1. NH on Ir(111) precovered with 0.25 ML O in fcc sites, (2×2) cell, adsorbed without dissociation, 0.98/nm²: vdW-DF2 shortest N(adsorbate)-Ir(surface) bond length 2.03 Å